DFT results

We ran HSE06-D3(BJ)//r²SCAN+rVV10 on the reaction Hf* + 4 F* + 3 Hacac(g) → HfF(acac)3(g) + 3 HF(g) at the added Hf atom (originally bonded to 6 F) on HfF₄(100) slab with one more HfF₄ unit (simulation cell with a 1.52 nm² cross-section parallel to the surface) (remark: r2SCAN+rVV10 missed its lab check on which materials etch) and found that its overall reaction energy per atom removed is 1.45 eV.